Simulation summary

formula & space group & system & theory & density of states within about 0.4 eV of the Fermi level [states/eV per atom] \\
\hline
Nb5Te & Cmmm & neutral Te-site vacancy, periodic cell with 24 atoms & SCAN & 0.901 \\